Calculated properties

## Ti$_2$WC$_2$Si (No. 186)
DFT-PBEsol results
formation energy from the elements: -0.7 eV/atom

## Ti$_2$HgCl$_4$ (No. 12)
r2SCAN+D3(BJ) results
formation energy from the elements: -1.5 eV/atom

## TiTa$_2$V$_3$N$_6$ (No. 156)
DFT-r2SCAN results
formation energy from the elements: -1.3 eV/atom

## Ti3Ir2ZnGa2Al (Amm2)
SevenNet-0 (machine-learned potential) results
formation energy from the elements: -0.7 eV/atom

## InCu$_2$SiS$_4$ (No. 121)
DFT (LDA) results
formation energy from the elements: -0.5 eV/atom

## KTlCu$_2$Br$_4$ (No. 23)
DFT-PBEsol results
formation energy from the elements: -0.8 eV/atom

## AlGeTe$_3$ (No. 162)
vdW-DF3-opt2 results
formation energy from the elements: -0.2 eV/atom

## Sc$_3$AlO (No. 221)
DFT-HSE06 results
remark: doubtful: it includes the strain energy of another functional's geometry
formation energy from the elements: -1.5 eV/atom